Simulation summary

Formula	Symmetry	Functional	DOS at E<sub>F</sub> [per eV per atom]
AgZn<sub>6</sub>Ga	R-3, rhombohedral	r2SCAN meta-GGA	0.25